## MnZn3 (Pm-3m, #221)
LDA+SOC results
remark: not the ground state
net magnetic moment: 0.52 μB per atom